Simulation summary

According to r²SCAN+D4, Sb2Te2S in R-3m has a theoretical Kane parameter Ep for the transition across the lowest direct bandgap of 1.05 eV.
At the r²SCAN level, the Hf2Mn(111) surface in Fd-3m shows a surface energy γ of 1.97 J/m^2.
At the phonons at Γ and the response to a field (r²SCAN+rVV10) level, stannite-type copper magnesium tin sulfide shows an AMSET input static dielectric constant ε0 of 9.9 and an effective PO phonon energy ħω_PO of 38 meV.
According to r²SCAN, Ti2GeC MAX phase in P63/mmc has a bulk modulus B of 166 GPa. Experiment gives it a bulk modulus of 211 GPa (MAX phase).
According to r²SCAN+U, CaCu2V2O8 in P21/c has a mean free path at which the normalized cumulative κph reaches 0.5 at room temperature in r²SCAN+U BTE calculations of 16.7 nm and a 4-phonon to total scattering rate ratio τ_4ph⁻¹/τ_tot⁻¹ for heat-carrying modes (phonon BTE, r2SCAN+U, 300 K) of 16.5 %.
At the r²SCAN level, ZrMn4Si2 in P4_2/mnm shows a formation energy of -0.45 eV/atom.
At the r²SCAN+rVV10 level, ordered Mg0.4Cd0.6Se in Cmc2_1 (temperature: 300) shows a largest eigenvalue of κ_lat (r2SCAN, phonon BTE, T = 300 K) of 4.19 W/(m K), a Tr(κL)/3 of the isotopically pure material at room temperature (BTE, r2SCAN functional) of 3.60 W/(m K), a four-phonon contribution to the total scattering rate of heat-carrying phonons at room temperature (BTE, r2SCAN) of 18.4 %, a phonon mean-free-path at a normalised accumulated thermal conductivity of 0.5 at room temperature (Peierls–Boltzmann equation, r²SCAN) of 78.6 nm, a lattice contribution to the thermal conductivity along a at room temperature (Boltzmann transport, r2SCAN functional) of 4.19 W/(m K) and a r2SCAN lattice thermal conductivity κL in the b direction at room temperature from the phonon Boltzmann equation of 2.73 W/(m K).
According to r²SCAN, Ti3Au4 in I4/mmm (remark: the magnetic order is undecided) has a magnetic moment per atom of 0.09 μ_B/atom.
At the Boltzmann equation in r²SCAN+U level, FeCrTeO6 in P4_2nm shows a wave-like tunneling fraction of the lattice thermal conductivity at room temperature from the Boltzmann transport equation with r2SCAN+U of 1.35 % and a mean relative phonon linewidth at room temperature (BTE, r2SCAN+U) of 0.84 %.
At the r²SCAN level, Y7In3N2 in I4/mmm shows a shear modulus μ of 48 GPa and a Young's modulus of 118 GPa.
At the r²SCAN, for the best-conducting or the mean polarisation level, Sr2NbO4 in I4/mmm shows an Epl of the lowest plasmon mode (best-conducting or average polarization) of 1.73 eV.
According to r²SCAN, Tb(SH)S in P21/m has a λ (r2SCAN, electron doping of 0.1 e/atom) of 0.80, a r2SCAN logarithmically averaged phonon energy ħω_log with 0.1 added electrons per atom of 12.5 meV, a r2SCAN superconducting transition temperature from anisotropic theory with 0.1 added electrons per atom of 6.6 K and a Tc at 0.1 e/atom electron doping (r2SCAN) of 6.5 K.
According to r²SCAN, Zr2As3Se in P4mm has a shear modulus μ of 64 GPa and a Young's modulus of 163 GPa.
At the r²SCAN level, LuInO3 in R-3 shows a r2SCAN electronic dielectric constant of 4.13.
At the r²SCAN level, YAlTeO6 in P312 shows a magnetic moment per atom of 0.00 μ_B/atom.
According to r²SCAN, HfNi2B2 in C2/c has an energy width of the hyperbolic regime of 0.00 eV, a metric chroma (C*) of 5, a lightness index L* of 79, a redness (a*) of 1, a CIE 1976 colour parameter b* of 5 and a smallest principal value of ħω_p of 2.61 eV.
According to r²SCAN, K2PbIn2O6 in C2/m has a formation energy of -1.63 eV/atom.
According to Boltzmann equation in r²SCAN+rVV10, NbBr2Cl2 in Immm has a fraction of the phonon thermal conductivity carried by interband tunneling at room temperature (r2SCAN BTE) of 5.97 %, a ratio of κL in the most conductive direction to that in the least conductive at room temperature (Boltzmann transport, r²SCAN) of 8.32, a lattice contribution to the thermal conductivity along the least conducting axis at room temperature, calculated by solving the BTE with the r²SCAN functional of 0.55 W/(m K), a mean phonon Γ/ω at room temperature (r2SCAN BTE) of 2.24 % and a mean κ_lat at room temperature obtained by solving the phonon Boltzmann equation with r2SCAN force constants of 1.95 W/(m K).
At the r²SCAN level, Zr6Cu7Zn16 in Fm-3m shows a theoretical density of 7.84 g cm⁻³, an E_hull (compound itself excluded from the hull) of -6 meV/atom, a cohesive energy of 3.20 eV/atom and a density of states at the Fermi level of 0.43 per eV per atom.
According to r²SCAN, Rh6Zn5Ga in C2/m (spin-orbit: if heavy) has a r2SCAN electron-phonon resistivity at room temperature in the lowest-resistivity direction, including any SOC correction of 4.37 micro-ohm cm, a ratio of worst-direction to best-direction resistivity in r2SCAN, after any SOC correction of 1.07, a ρph(77 K) from Ziman's formula (r2SCAN, with any SOC correction) of 0.75 micro-ohm cm, a d ln ρe-ph/dT at room temperature (r2SCAN, SOC-corrected where applicable) of 0.357 % per K, an electron momentum relaxation time at room temperature (Drude model) of 25.4 fs and a ħω_p (r²SCAN) of 6.54 eV.
According to r²SCAN, Hf2VFeAl2 in Amm2 has a shear modulus μ of 79 GPa and a Young's modulus of 196 GPa.
According to Boltzmann equation in r²SCAN, ordered Mg0.5Hg0.5Se in Pmn2_1 has a fraction of the phonon thermal conductivity carried by interband tunneling at room temperature (r2SCAN BTE) of 11.06 %, a ratio of κL in the most conductive direction to that in the least conductive at room temperature (Boltzmann transport, r²SCAN) of 2.19, a lattice contribution to the thermal conductivity along the least conducting axis at room temperature, calculated by solving the BTE with the r²SCAN functional of 0.53 W/(m K), a mean phonon Γ/ω at room temperature (r2SCAN BTE) of 5.26 %, a mean κ_lat at room temperature obtained by solving the phonon Boltzmann equation with r2SCAN force constants of 0.88 W/(m K) and a r2SCAN orientationally averaged lattice thermal conductivity κ_lat for 20 nm grains at room temperature of 0.527 W/(m K).
According to r²SCAN, LiCd6 in P4/mmm has a theoretical density of 7.42 g cm⁻³, an E_hull (compound itself excluded from the hull) of 34 meV/atom, a cohesive energy of 1.22 eV/atom and a density of states at the Fermi level of 0.30 per eV per atom.
At the Boltzmann equation in r²SCAN, with Li's mass set to 107.9 level, LiAlTe2 in I-42d (temperature: 300, mass of: Li, mass: 107.9) shows a κl,avg (300 K, BTE, r2SCAN, mass of one element modified) of 2.79 W/(m K), a largest principal value of the r2SCAN BTE lattice thermal conductivity tensor at room temperature with the mass of one element artificially altered of 3.04 W/(m K), a r2SCAN BTE phonon thermal conductivity κph in the direction of poorest heat conduction at room temperature, with one element assigned a different mass of 2.66 W/(m K), a lattice thermal conductivity anisotropy κ_max/κ_min at room temperature with one element's mass changed (BTE, r2SCAN) of 1.14, an isotopically pure average lattice thermal conductivity at room temperature (r2SCAN, BTE, one element's mass changed) of 2.84 W/(m K) and a mean relative phonon linewidth at room temperature (BTE, r2SCAN, one element's mass changed) of 1.54 %.
At the Boltzmann equation in r²SCAN+U level, MgNi4O8 in R-3m shows a wave-like tunneling fraction of the lattice thermal conductivity at room temperature from the Boltzmann transport equation with r2SCAN+U of 1.00 % and a mean relative phonon linewidth at room temperature (BTE, r2SCAN+U) of 0.60 %.
According to r²SCAN, CdIn2GeN4 in I-42m has a lattice contribution to the thermal conductivity along a at room temperature (Boltzmann transport, r2SCAN functional) of 37.29 W/(m K), a r2SCAN lattice thermal conductivity κL in the b direction at room temperature from the phonon Boltzmann equation of 37.29 W/(m K), a κL,c(300 K) from DFT (r2SCAN) + phonon BTE of 33.24 W/(m K), a phonon mean-free-path at a normalised accumulated thermal conductivity of 0.5 at room temperature (Peierls–Boltzmann equation, r²SCAN) of 248.6 nm, a Tr(κL)/3 of the isotopically pure material at room temperature (BTE, r2SCAN functional) of 37.86 W/(m K) and a four-phonon contribution to the total scattering rate of heat-carrying phonons at room temperature (BTE, r2SCAN) of 5.4 %.
At the r²SCAN, from the optical spectrum level, TaGe in Pnma shows a free-carrier plasma energy of 4.07 eV.
According to a fit to the RPA's screening (on r²SCAN's bands), chalcopyrite lithium gallium telluride in I-42d has a reciprocal screening length of 1.12 Å⁻¹.
According to the Boltzmann equation for a metal (r²SCAN, scaled by Ziman's formula, with PBEsol's spin-orbit correction), Hf3C2N in Immm (spin-orbit: if heavy) has a phonon-limited electrical resistivity at 77 K from the Ziman formula of 1.07 micro-ohm cm.
According to r²SCAN, Be2SeS in P-4m2 has a mean atomic volume of 15.8 Å3/atom.
At the r²SCAN level, the Ru5Si3(041) surface in Pbam shows a workfunction of 4.83 eV.
At the Slack's formula on r²SCAN's elastic constants level, Al3O3(PO4) in R3m shows a Slack-model lattice thermal conductivity κL at room temperature of 18.5 W/(m K).